Calculated properties

AgMg2InS4 [Cm] by AMSET (r²SCAN's bands fitted to HSE06's, with spin-orbit coupling) => p-type carrier mobility at 300 K computed with AMSET 9.3 cm²/(V s), maximum p-type power factor at 300 K from AMSET 11.4 μW/(cm K²), S (AMSET, p = 10¹⁹ cm⁻³, T = 300 K) 404 uV/K, σ (p = 10¹⁹ cm⁻³, 300 K, AMSET) 16 S/cm, ZT_max (p-type, T = 300 K, κ_ph assumed) 0.28, AMSET-calculated p-type mobility at 300 K along the axis with the second-highest mobility 3 cm²/(V s)
wurtz-stannite Cu2MgS4Si by AMSET (r²SCAN's bands fitted to HSE06's, with spin-orbit coupling) => p-type carrier mobility at 300 K computed with AMSET 36.7 cm²/(V s), maximum p-type power factor at 300 K from AMSET 7.7 μW/(cm K²), S (AMSET, p = 10¹⁹ cm⁻³, T = 300 K) 325 uV/K, σ (p = 10¹⁹ cm⁻³, 300 K, AMSET) 34 S/cm, ZT_max (p-type, T = 300 K, κ_ph assumed) 0.18, AMSET-calculated p-type mobility at 300 K along the axis with the second-highest mobility 20 cm²/(V s)